Calculated properties

Task: estimate the PBEsol result for C14 Laves phase TiCr2.
Answer: heat of formation -0.09 eV atom⁻¹

Q: What does revPBE give for magnesium aluminate spinel (Fd-3m)?
A: The sound velocity, longitudinal is 9.38 km s⁻¹, the S-wave velocity VS is 5.28 km s⁻¹ and the TD is 800 K.
Experimentally, it has a longitudinal speed of sound of 9730 m/s (spinel, polycrystal), a transverse speed of sound of 5.504 km/s (spinel, single crystal, 298 K, Hill average from single-crystal elastic constants, ultrasonic pulse) and a Debye temperature of 863 K (spinel, single crystal, 298 K, from elastic constants, Hill average from single-crystal elastic constants, ultrasonic pulse).